rev-vdW-DF2//r2SCAN+rVV10 run on a-Al2O3 with an OH site density of 7.2 sites/nm², MoO2Cl2 adsorbed on a full inhibitor layer of octylphosphonic acid (bound by OctPO3H2 → OctPO3H2*; 4.5 per nm²), less one molecule per cell,, supercell area of 1.11 nm² (remark: not checked against measurements; includes a rearrangement of the surface; one patch of a glass that a learned potential made; the reference layer relaxed to a lower form; the slab has a lower form) finished: adsorption energy for molecular (undissociated) adsorption, negative if favourable = -0.68 eV
transition-state theory on r2SCAN+rVV10 run on a-HfO2 with an OH site density of 6.7 sites/nm², reaction O-H* + HfCp(OMe)3 → O-Hf(C5H5)(OMe)2* + MeOH (HfCp(OMe)3 = (cyclopentadienyl)trimethoxohafnium) at a full inhibitor layer of butanethiol (bound by BuSH + OH* → C4H9S* + H2O; 3.3 per nm²), less one molecule per cell,, 1.19 nm² supercell, gas pressure 10 Pa (remark: not checked against measurements; one patch of a glass that a learned potential made; with estimated vibrations) finished: 250 °C desorption rate constant of the gaseous product, as log10(k/s⁻¹) = 12.3, log10 of the reaction probability per surface collision at 250 °C = -1.1
transition-state theory on optB88-vdW//r2SCAN+rVV10 run on bare TiN(100), reaction [C2H5S]* + Ru(tmm)(CO)3 → [C2H5S]Ru(tmm)(CO)2* + CO (Ru(tmm)(CO)3 = tricarbonyl(trimethylenemethane)ruthenium) at a full inhibitor layer of diethyl disulfide (bound by Et2S2 → 2 C2H5S*; 2.8 per nm²), less one molecule per cell,, 1.78 nm² cell, gas at 10 Pa (remark: not checked against measurements; a higher saddle may lie on the way; from a constrained structure, not a true saddle; with estimated vibrations) finished: Arrhenius activation energy at 250 °C, relative to the adsorbed state = 2.59 eV, log k (base 10, k in s⁻¹) for the surface reaction from the adsorbed state at 250 °C = -11.9, log10 of the reaction probability per surface collision at 250 °C = -20.9
optB88-vdW//r2SCAN+rVV10 run on pristine Ru(0001), reaction C7H18NSi* + H2 → SiMe3(NEt2) + H* at a full inhibitor layer of (diethylamino)trimethylsilane (bound by SiMe3(NEt2) → SiC7H18N* + ½ H2; 1.9 per nm²), supercell area of 1.57 nm² (remark: r2SCAN+rVV10 missed its lab check on layers' densities and losses; the saddle covers only part of the step) finished: E_TS − E(separated reactants) = 0.09 eV, largest barrier from any local minimum along the path = 0.86 eV